gas-phase ligand exchange ScCp2Cl + Al(CH3)3 → Sc(CH3)Cp2 + Al(CH3)2Cl by collision-limit rate theory on PBE0-D3(BJ)//ωB97X-D3(BJ) (remark: not checked against measurements; no saddle was found, and the real rate may be far lower) => log10 of an upper limit on the rate constant (cm³ molecule⁻¹ s⁻¹) at 100 °C in the high-pressure limit -18.3, log10 of an upper limit on the rate constant (cm³ molecule⁻¹ s⁻¹) at 200 °C in the high-pressure limit -16.3, log10 of an upper limit on the rate constant (cm³ molecule⁻¹ s⁻¹) at 300 °C in the high-pressure limit -15.0, log10 of an upper limit on the rate constant (cm³ molecule⁻¹ s⁻¹) at 400 °C in the high-pressure limit -14.1
the gas-phase ligand exchange WH2Cl3 + BH3 → WH3Cl2 + BH2Cl by collision-limit rate theory on CCSD(T)//ωB97X-D3(BJ) (remark: not checked against measurements; no saddle was found, and the real rate may be far lower; a structure keeps a stray imaginary mode; strong spin-orbit coupling is left out) => log10 of an upper limit on the rate constant (cm³ molecule⁻¹ s⁻¹) at 100 °C in the high-pressure limit -10.2, log10 of an upper limit on the rate constant (cm³ molecule⁻¹ s⁻¹) at 200 °C in the high-pressure limit -9.9, log10 of an upper limit on the rate constant (cm³ molecule⁻¹ s⁻¹) at 300 °C in the high-pressure limit -9.7, log10 of an upper limit on the rate constant (cm³ molecule⁻¹ s⁻¹) at 400 °C in the high-pressure limit -9.6